Simulation summary

crystal & space group & theory & permittivity at 633 nm (ε1) & permittivity at 633 nm (ε2) \\
\hline
NaAuTe & P63/mmc & r2SCAN+rVV10 & 7.8 & 4.2 \\
Sc$_{2}$NiSn & P2$_{1}$/m, No. 11 & DFT (r2SCAN) & -0.52 & 17 \\
LaPd$_{2}$Si$_{2}$ & I4/mmm, No. 139 & DFT (r2SCAN) & -2.9 & 8.3 \\
CaAgIn$_{3}$ & P2$_{1}$/m, No. 11 & DFT (r2SCAN) & -12 & 28 \\
YSn2 & Cmmm & DFT (r2SCAN) & -3.6 & 20 \\
HfCo2Ga5 & I4/mmm & DFT (r2SCAN) & 5.7 & 20 \\
Hf$_{2}$Ni$_{2}$Pt & P4/mbm, No. 127 & DFT (r2SCAN) & -1.7 & 16 \\
NiPtZn$_{3}$Sn$_{2}$ & P6$_{3}$/mmc, No. 194 & DFT (r2SCAN) & 0.23 & 19 \\
Pd$_{3}$Cd$_{2}$In$_{2}$ & R-3m, No. 166 & DFT (r2SCAN) & -13 & 6.2 \\
Sr$_{2}$Pt$_{4}$Zn$_{3}$Ge & P-4m2, No. 115 & DFT (r2SCAN) & -7.7 & 16 \\
Sb & I4$_{1}$/amd, No. 141 & r2SCAN+rVV10 & -32 & 13 \\
Pt2CuSn & Pmmn & DFT (r2SCAN) & -3.9 & 12 \\
BiPtTe & P3m1 & r2SCAN+rVV10 & 1.4 & 24 \\
Sr3Pd2Au2Sn4 & Immm & DFT (r2SCAN) & -5.4 & 8.9 \\
Pd$_{2}$PtSb & F-43m, No. 216 & DFT (r2SCAN) & -6.7 & 9.2 \\
ThAu$_{2}$Hg & Fm-3m, No. 225 & DFT (r2SCAN) & -8.0 & 6.5 \\
DyCoGa$_{5}$ & P4/mmm, No. 123 & DFT (r2SCAN) & 8.2 & 23 \\
Ta4Al5 & I4/mmm & DFT (r2SCAN) & 2.3 & 17 \\
Mg$_{5}$PdPt$_{6}$ & Immm, No. 71 & DFT (r2SCAN) & -6.8 & 18 \\
Y6P5Te & C2/m & DFT (r2SCAN) & 11 & 7.0 \\
Mg$_{6}$Pt$_{2}$Au & Immm, No. 71 & DFT (r2SCAN) & -18 & 18 \\
ScCo$_{2}$Al & Pmma, No. 51 & DFT (r2SCAN) & -0.20 & 23 \\
Ca$_{2}$AuGa$_{3}$Al$_{4}$ & P-4m2, No. 115 & DFT (r2SCAN) & 9.8 & 24 \\
Zr3Ir2Sn3 & P-62m & DFT (r2SCAN) & 0.82 & 21 \\
Ag$_{5}$Sb & Amm2, No. 38 & DFT (r2SCAN) & -16 & 16 \\
YRu$_{2}$RhC & P4/mmm, No. 123 & DFT (r2SCAN) & 11 & 19 \\
TmNi2B2C & I4/mmm & DFT (r2SCAN) & 1.3 & 18 \\
ScAg$_{5}$Zn$_{6}$ & Immm, No. 71 & DFT (r2SCAN) & -21 & 23 \\
Rh3Au2In8 & Cmmm & DFT (r2SCAN) & -4.8 & 14 \\
TaRu$_{3}$ & P6$_{3}$/mmc, No. 194 & DFT (r2SCAN) & -2.4 & 38 \\
YAg$_{8}$In$_{3}$ & P3m1, No. 156 & DFT (r2SCAN) & -22 & 18 \\
CaPd2InGa & P4/nmm & DFT (r2SCAN) & -13 & 10 \\